DFT results

crystal	symmetry	functional	formation energy from the elements [eV/atom]
TlP5	Pmc21	r2SCAN	-0.1